amorphous SiO<sub>2</sub> with 4.1×10¹⁴ OH/cm², reaction [C6H4N3]* + Hf(NMe2)4 → NMe2* + [C6H4N3]Hf(NMe2)3 (Hf(NMe2)4 = tetrakis(dimethylamido)hafnium) at a full inhibitor layer of benzotriazole (bound by benzotriazole + OH* → C6H4N3* + H2O; 2.1 per nm²), less one molecule per cell,, 1.45 nm² slab cell, gas phase at 10 Pa
functional: transition-state theory on r²SCAN+rVV10
remark: not checked against measurements; one patch of a glass that a learned potential made; the reference layer relaxed to a lower form; the slab has a lower form; with estimated vibrations
Arrhenius activation energy of desorption of the gaseous product (250 °C): 1.38 eV
log10 of the prefactor of desorption of the gaseous product in s⁻¹ (250 °C): 19.6
log10 of the rate constant of desorption of the gaseous product in s⁻¹ (250 °C): 6.4

bare Cu(111) surface, reaction C4H9S* + H2O → BuSH + OH* at a full inhibitor layer of butanethiol (bound by BuSH → C4H9S* + ½ H2; 6.1 per nm²), 1.48 nm² slab cell, gas phase at 10 Pa
functional: transition-state theory on rev-vdW-DF2//r²SCAN+rVV10
remark: r2SCAN+rVV10 missed its lab check on layers' densities and losses
Arrhenius activation energy of desorption of the gaseous product (250 °C): 0.63 eV
log10 of the rate constant of desorption of the gaseous product in s⁻¹ (250 °C): 12.9

Cu2O(100) with 5.6 bridging OH per nm² (a model of copper's native oxide), reaction Ru(EtCp)2 → C14H17Ru* + H* (by C-H scission, and then H2O leaves to the gas; Ru(EtCp)2 = bis(ethylcyclopentadienyl)ruthenium) at a full inhibitor layer of aniline (bound by aniline + OH* → C6H6N* + H2O; 4.2 per nm²), less one molecule per cell,, 1.43 nm² cell, gas at 10 Pa
functional: transition-state theory on rev-vdW-DF2//r²SCAN+rVV10
remark: not checked against measurements; with estimated vibrations
Arrhenius activation energy of desorption of the gaseous product (250 °C): 0.85 eV
log10 of the rate constant of desorption of the gaseous product in s⁻¹ (250 °C): 8.2

amorphous HfO<sub>2</sub> with 6.7×10¹⁴ OH/cm², reaction O-H* + Hf(MeCp)2Me(OMe) → O-Hf(MeCp)2Me* + MeOH (Hf(MeCp)2Me(OMe) = methoxo(methyl)bis(methylcyclopentadienyl)hafnium), 1.19 nm² slab cell, gas phase at 10 Pa
functional: transition-state theory on rev-vdW-DF2//r²SCAN+rVV10
remark: not checked against measurements; one patch of a glass that a learned potential made
Arrhenius activation energy of desorption of the gaseous product (250 °C): 0.47 eV
log10 of the rate constant of desorption of the gaseous product in s⁻¹ (250 °C): 11.2

a-Si<sub>3</sub>N<sub>4</sub> with 4.3 NH<sub>2</sub>/nm² and 4.3 NH/nm², reaction N-H* + SiMe3Cl → N-SiMe3* + HCl (SiMe3Cl = chlorotrimethylsilane), 1.16 nm² slab cell, gas phase at 10 Pa
functional: transition-state theory on ωB97M-V//r²SCAN+rVV10
remark: not checked against measurements; its edge-sharing tetrahedra may be unusually reactive; one patch of a glass that a learned potential made; the adsorbed by-product has given its proton to another atom; the slab has a lower form
Arrhenius activation energy of desorption of the gaseous product (250 °C): 0.51 eV
log10 of the rate constant of desorption of the gaseous product in s⁻¹ (250 °C): 11.1

amorphous WO<sub>3</sub> with an OH density of 4.1 nm⁻², as a model of native W oxide, reaction OH* + Hacac → acac* + H2O (Hacac = acetylacetone (enol)), 1.46 nm² slab cell, gas phase at 10 Pa
functional: transition-state theory on r²SCAN+rVV10
remark: not checked against measurements; one patch of a glass that a learned potential made; other bonds change too; with estimated vibrations
Arrhenius activation energy of desorption of the gaseous product (250 °C): 0.63 eV
log10 of the prefactor of desorption of the gaseous product in s⁻¹ (250 °C): 16.4
log10 of the rate constant of desorption of the gaseous product in s⁻¹ (250 °C): 10.4

O-terminated TiN(111) with 1 ML O on the sites of the next N layer and H on 1/3 of the O atoms, reaction OH* + EtOH → OEt* + H2O (EtOH = ethanol), 0.93 nm² slab cell, gas phase at 10 Pa
functional: transition-state theory on rev-vdW-DF2//r²SCAN+rVV10
remark: not checked against measurements
Arrhenius activation energy of desorption of the gaseous product (250 °C): 0.50 eV
log10 of the rate constant of desorption of the gaseous product in s⁻¹ (250 °C): 11.0

amorphous TiO<sub>2</sub> with 4.1×10¹⁴ OH/cm², reaction O-H* + MoO2(acac)2 → O-MoO2(acac)* + Hacac (MoO2(acac)2 = bis(acetylacetonato)dioxomolybdenum), 1.46 nm² slab cell, gas phase at 10 Pa
functional: transition-state theory on HSE06-D3(BJ)//r²SCAN+rVV10
remark: not checked against measurements; a lower, reacted state exists; one patch of a glass that a learned potential made; with estimated vibrations
Arrhenius activation energy of desorption of the gaseous product (250 °C): 0.72 eV
log10 of the rate constant of desorption of the gaseous product in s⁻¹ (250 °C): 11.0

amorphous Al2O3 with 7.2 OH per nm², reaction O-H* + HfCl4 → O-HfCl3* + HCl, 1.11 nm² cell, gas at 10 Pa
functional: transition-state theory on optB88-vdW//r²SCAN+rVV10
remark: not checked against measurements; one patch of a glass that a learned potential made; other bonds change too; the slab has a lower form
Arrhenius activation energy of desorption of the gaseous product (250 °C): 0.19 eV
log10 of the rate constant of desorption of the gaseous product in s⁻¹ (250 °C): 12.7

amorphous InGaZnO<sub>4</sub> with 6.9×10¹⁴ OH/cm², reaction [C6H6N]* + MoO2Cl2 → Cl* + [C6H6N]MoO2Cl at a full inhibitor layer of aniline (bound by aniline + OH* → C6H6N* + H2O; 4.3 per nm²), less one molecule per cell,, 1.16 nm² slab cell, gas phase at 10 Pa
functional: transition-state theory on rev-vdW-DF2//r²SCAN+rVV10
remark: not checked against measurements; in the adsorbed product the ligand only bridges to the surface; one patch of a glass that a learned potential made; the slab has a lower form; with estimated vibrations
Arrhenius activation energy of desorption of the gaseous product (400 °C): 0.94 eV
log10 of the rate constant of desorption of the gaseous product in s⁻¹ (400 °C): 10.9

H-passivated Si(100)-2×1 with each dimer atom bonded to one H, reaction Ru(dmbd)(CO)3 → Ru(dmbd)(CO)2* + CO (Ru(dmbd)(CO)3 = tricarbonyl(2,3-dimethylbutadiene)ruthenium), 1.18 nm² slab cell, gas phase at 10 Pa
functional: transition-state theory on rev-vdW-DF2//r²SCAN+rVV10
remark: not checked against measurements; with estimated vibrations
Arrhenius activation energy of desorption of the gaseous product (250 °C): 0.10 eV
log10 of the rate constant of desorption of the gaseous product in s⁻¹ (250 °C): 11.3

hydroxylated monoclinic ZrO2(-111), with 4.5 bridging OH per nm², carrying the product of O-H* + Ru(tmm)(CO)3 → O-Ru(CO)3(tmm·H)*, reaction Ru(CO)3(tmm·H)* + H2 → Ru(CO)2(tmm·H)(H2)* + CO, 1.33 nm² slab cell, gas phase at 10 Pa
functional: transition-state theory on optB88-vdW//r²SCAN+rVV10
remark: not checked against measurements
Arrhenius activation energy of desorption of the gaseous product (250 °C): 0.36 eV
log10 of the rate constant of desorption of the gaseous product in s⁻¹ (250 °C): 11.8

model native oxide of Mo: a-MoO<sub>3</sub>, 4.1 OH nm⁻², reaction OH* + AcOH → OAc* + H2O (AcOH = acetic acid), 1.46 nm² slab cell, gas phase at 10 Pa
functional: transition-state theory on rev-vdW-DF2//r²SCAN+rVV10
remark: not checked against measurements; one patch of a glass that a learned potential made
Arrhenius activation energy of desorption of the gaseous product (250 °C): 0.42 eV
log10 of the rate constant of desorption of the gaseous product in s⁻¹ (250 °C): 12.5

hydroxylated w-ZnO(0001) with 5.6 bridging OH nm⁻², reaction OH* + BuSH → SBu* + H2O (BuSH = butanethiol), 1.08 nm² slab cell, gas phase at 10 Pa
functional: transition-state theory on HSE06-D3(BJ)//r²SCAN+rVV10
remark: not checked against measurements; an upper limit; the polar slab has an unscreened field; with estimated vibrations
Arrhenius activation energy of desorption of the gaseous product (250 °C): 1.08 eV
log10 of the rate constant of desorption of the gaseous product in s⁻¹ (250 °C): 5.4

amorphous Si2N2O with 1.7 NH2, 3.4 OH and 3.4 NH per nm², reaction N-H* + PCl3 → N-PCl2* + HCl, 1.18 nm² cell, gas at 10 Pa
functional: transition-state theory on ωB97M-V//r²SCAN+rVV10
remark: not checked against measurements; its edge-sharing tetrahedra may be unusually reactive; one patch of a glass that a learned potential made; the adsorbed by-product has given its proton to another atom; the slab has a lower form
Arrhenius activation energy of desorption of the gaseous product (250 °C): 0.49 eV
log10 of the rate constant of desorption of the gaseous product in s⁻¹ (250 °C): 11.8